ordered Ta₀.₇₅Nb₀.₂₅V₂ [#156]; r²SCAN; mean atoms-in-molecules (AIM) basin volume for Ta: 18.2 Å³; mean atoms-in-molecules (AIM) basin volume for Nb: 16.7 Å³; mean atoms-in-molecules (AIM) basin volume for V: 13.5 Å³
SrRhPb [#12]; r²SCAN; E_form: -0.5 eV per atom